Simulation summary

| formula | case | theory | unit-cell volume per cation site [Å3] | mean polar off-site displacement of the anion sublattice from fluorite [Å] | average biaxial film stress σ_f (compressive negative) [GPa] |
|---|---|---|---|---|---|
| HfO2:Al (Pca2₁, 6.25% cation-site substitution, 1.56% of O sites vacant for charge balance) | (001) film, biaxial strain ε = -1%, one quasi-random cation arrangement in a Hf30Al2O63 cell | r2SCAN+rVV10 | 32.38 | 0.252 | -4.5 |